* silver orthoborate-II: r²SCAN formation energy -1.02 eV per atom